Calculated properties

NiMgP2O7 (P1) by r²SCAN+U, with HSE06's ε∞ → largest longitudinal piezoelectric voltage coefficient 93.6 mV m/N, largest coupling of a longitudinal thickness vibration 4.0 %, largest coupling of a shear thickness vibration 10.0 %, largest harvesting figure e31,f²/ε 10.2 GPa